Simulation summary

## orthorhombic AlB4Cr3 [Pmmm, No. 47]
r²SCAN results
remark: the magnetic order is undecided
maximum local magnetic moment: 1.53 μB
magnetisation μ0M: 0.00 T
modulus of the electron spin polarization P(EF): 0.0 %
magnetic energy difference ΔE = E_other − EFM (lowest-energy other order): -0.9 meV per magnetic atom

## triclinic Cl2Mo2O5 [P-1, No. 2]
r²SCAN+U+rVV10 results
net magnetic moment μ: 0.0 μB/atom